Computed values

At the Boltzmann equation in PET-OMat, on a structure that the potential relaxed and DFT didn't level, Hg3TeO6 (R-3) (temperature: 300) shows a MLIP-BTE fraction of phonon thermal conductivity arising from intermode tunneling at room temperature of 6.55 %, a fractional four-phonon scattering rate Γ4/Γ_tot of heat-carrying phonons at room temperature from the Boltzmann transport equation (BTE) using an ML interatomic potential of 23.2 %, a κ-weighted median phonon MFP (MLIP, BTE, 300 K) of 10.3 nm, a BTE-calculated a-axis lattice thermal conductivity κL at room temperature using a machine learning potential (MLP) of 3.09 W/mK, a BTE-calculated LTC along the b axis at room temperature using a machine-learning force field (MLFF) of 3.09 W/mK and a lattice contribution to the c-axis thermal conductivity at room temperature from Boltzmann transport theory with a machine learning potential (MLP) of 2.14 W/mK. According to r²SCAN+rVV10, Hg₅SeS₄ (P3m1) has a ΔHf of -0.20 eV/atom. At the r2SCAN level, ScAsS (P3̄m1) shows a mean atomic volume of 22.7 A^3/atom. According to r2SCAN, Lu₂W₃O₁₂ (lutetium tungstate) (R3̄c) (remark: without LO-TO splitting) has a highest optical phonon frequency at Γ of 1022 cm-1. At the r2SCAN level, the (111) facet of Fe₃Ni (Pm3̄n) shows an electron work function of 4.09 eV. At the r2SCAN level, the (101̄1) facet of Li₃Au₅S₄ (R3̄m) shows a VBM depth below vacuum of 5.02 eV. According to r²SCAN+rVV10, Bi₂GeTe₄ (R3̄m) has a bulk elastic modulus of 32 GPa. According to r²SCAN+rVV10, Mg₅N₂S₂ (P3̄m1) has a net magnetic moment μ of 0.00 μ_B/atom.